First-principles data

| Formula | Symmetry | System | Method | Average linear-response Hubbard U [eV] | Mean linear-response V (metal–ligand) [eV] | PBEsol+U+V d-orbital weight at the VBM [%] |
|---|---|---|---|---|---|---|
| Nb2O3I4 | P2_1/m, No. 11 | element: Nb | PBEsol+U+V | 4.03 | 0.74 | 8 |
| NaMn2F5 | P-1, No. 2 | element: Mn | PBEsol+U+V | 5.45 | 0.98 | 52 |